Within r2SCAN meta-GGA, TiCoGa2 (Cmcm) is found to have a ρ of 7.337 g/cm³, a mean nearest-neighbour (NN) spacing of 2.390 Å, a unit-cell parameter a of 3.966 Å, a lattice constant b of 9.105 Å, a c-axis lattice parameter of 6.173 Å and a mean Ti-site bond distance (CN = 13) of 2.865 Å.
Within DFT (PBEsol), rhombohedral FeCo3Hf2 (R-3m) is found to have a ρ of 12.46 g/cm³, a mean nearest-neighbour (NN) spacing of 2.509 Å, a unit-cell parameter a of 4.859 Å, a c-axis lattice parameter of 11.53 Å and a mean Co-site bond distance (CN = 6) of 2.413 Å.
Within DFT (PBEsol), LiBrF6 (R-3m) is found to have a ρ of 2.751 g/cm³, a mean nearest-neighbour (NN) spacing of 2.018 Å and a unit-cell parameter a of 5.312 Å.
Within r2SCAN meta-GGA, trigonal Al2In2NAs3 (P3m1) is found to have a ρ of 4.902 g/cm³, a mean nearest-neighbour (NN) spacing of 2.317 Å, a unit-cell parameter a of 3.966 Å, a c-axis lattice parameter of 12.99 Å and a mean N-site bond distance (CN = 4) of 2.203 Å.